First-principles data

Within r²SCAN, orthorhombic Mg₂GaO₂(BO₃) in Pbam is found to have a mean phonon frequency (Mg) of 348 cm-1, a mean phonon frequency (Ga) of 231 cm-1, a mean phonon frequency (B) of 909 cm-1 and a mean phonon frequency (O) of 508 cm-1.
Within r²SCAN, AgIrCl2F4 in C2/m is found to have a mean phonon frequency (Ag) of 80 cm-1, a mean phonon frequency (Ir) of 174 cm-1, a mean phonon frequency (Cl) of 209 cm-1 and a mean phonon frequency (F) of 304 cm-1.
cubic CuIn₅Se₈ in F4̄3m was studied in r2SCAN+rVV10, where its mean phonon frequency equals 130 cm-1, its Debye temperature of the mean phonon frequency equals 250 K, its widest phonon gap equals 12 cm-1, its zero point energy equals 24.3 meV/atom and its isochoric specific heat at 298 K equals 0.265 J/(g K).
Within r2SCAN+rVV10, monoclinic InSbSe in Cm is found to have a mean phonon frequency (In) of 114 cm-1, a mean phonon frequency (Sb) of 119 cm-1 and a mean phonon frequency (Se) of 128 cm-1.
Within r²SCAN, BiSc2IrO8 in Cmmm is found to have a mean phonon frequency (Bi) of 148 cm-1, a mean phonon frequency (Sc) of 265 cm-1, a mean phonon frequency (Ir) of 208 cm-1 and a mean phonon frequency (O) of 435 cm-1.
Within r²SCAN, rhombohedral BaAgB₉O₁₅ in R3c is found to have a mean phonon frequency (Ag) of 78 cm-1, a mean phonon frequency (Ba) of 83 cm-1, a mean phonon frequency (B) of 910 cm-1 and a mean phonon frequency (O) of 577 cm-1.
corderoite (Hg₃S₂Cl₂) was studied in r2SCAN+rVV10, where its mean phonon frequency (Hg) equals 69 cm-1, its mean phonon frequency (S) equals 266 cm-1 and its mean phonon frequency (Cl) equals 126 cm-1.
Zn2SeS in R3m was studied in r²SCAN, where its mean phonon frequency (Zn) equals 148 cm-1, its mean phonon frequency (Se) equals 168 cm-1 and its mean phonon frequency (S) equals 264 cm-1.
Within r²SCAN, hexagonal Ba₃Rh₂ZrO₉ in P6₃/mmc is found to have a mean phonon frequency of 300 cm-1, a Debye temperature of the mean phonon frequency of 575 K, a widest phonon gap of 161 cm-1, a zero point energy of 55.8 meV/atom and an isochoric specific heat at 298 K of 0.359 J/(g K).
Sr2Fe2O5 in Ima2 was studied in r2SCAN+U, where its mean phonon frequency (Sr) equals 145 cm-1, its mean phonon frequency (Fe) equals 254 cm-1 and its mean phonon frequency (O) equals 385 cm-1.
Within r2SCAN+rVV10, monoclinic Zn₂(O₂)F₄ in C2/m is found to have a mean phonon frequency (Zn) of 183 cm-1, a mean phonon frequency (O) of 333 cm-1 and a mean phonon frequency (F) of 303 cm-1.
Within r²SCAN, monoclinic HfS₂ in P2₁/m is found to have a mean phonon frequency (Hf) of 118 cm-1 and a mean phonon frequency (S) of 267 cm-1.
Within r²SCAN, Hf6Co16Si7 in Fm-3m is found to have a mean phonon frequency (Hf) of 124 cm-1, a mean phonon frequency (Co) of 236 cm-1 and a mean phonon frequency (Si) of 338 cm-1.
SnNb2O6 in R3m was studied in r²SCAN, where its mean phonon frequency (Sn) equals 106 cm-1, its mean phonon frequency (Nb) equals 249 cm-1 and its mean phonon frequency (O) equals 413 cm-1.
Within r2SCAN+rVV10, tetragonal MgHgTe₂ in P4̄m2 is found to have a mean phonon frequency (Mg) of 228 cm-1, a mean phonon frequency (Hg) of 58 cm-1 and a mean phonon frequency (Te) of 101 cm-1.
rhombohedral AgGaTe₂ in R3m was studied in r2SCAN+rVV10, where its mean phonon frequency (Ag) equals 89 cm-1, its mean phonon frequency (Ga) equals 138 cm-1 and its mean phonon frequency (Te) equals 106 cm-1.
Within r²SCAN, matlockite-type CaClF is found to have a mean phonon frequency (Ca) of 193 cm-1, a mean phonon frequency (Cl) of 164 cm-1 and a mean phonon frequency (F) of 279 cm-1.
tetragonal Cs₃CdBr₅ in I4/mcm was studied in r2SCAN+rVV10, where its mean phonon frequency (Cs) equals 54 cm-1, its mean phonon frequency (Cd) equals 108 cm-1 and its mean phonon frequency (Br) equals 81 cm-1.
Within r²SCAN, monoclinic Zn₃Se₂S in Cc is found to have a mean phonon frequency (Zn) of 148 cm-1, a mean phonon frequency (Se) of 164 cm-1 and a mean phonon frequency (S) of 269 cm-1.
tetragonal Hf₂Pd₂GaSb in I4̄2d was studied in r²SCAN, where its mean phonon frequency (Hf) equals 122 cm-1, its mean phonon frequency (Pd) equals 158 cm-1, its mean phonon frequency (Ga) equals 159 cm-1 and its mean phonon frequency (Sb) equals 148 cm-1.
orthorhombic BaPdSe₂ in Cmcm was studied in r2SCAN+rVV10, where its mean phonon frequency (Ba) equals 75 cm-1, its mean phonon frequency (Pd) equals 140 cm-1 and its mean phonon frequency (Se) equals 137 cm-1.
rhombohedral MgSb₂Te₄ in R3̄m was studied in r2SCAN+rVV10, where its mean phonon frequency (Mg) equals 178 cm-1, its mean phonon frequency (Sb) equals 92 cm-1 and its mean phonon frequency (Te) equals 89 cm-1.
MnCrVSe4 in Cm was studied in r²SCAN, where its mean phonon frequency (Mn) equals 156 cm-1, its mean phonon frequency (Cr) equals 193 cm-1, its mean phonon frequency (V) equals 185 cm-1 and its mean phonon frequency (Se) equals 143 cm-1.
Ho6WO12 in R-3 was studied in r²SCAN, where its mean phonon frequency (Ho) equals 142 cm-1, its mean phonon frequency (W) equals 186 cm-1 and its mean phonon frequency (O) equals 434 cm-1.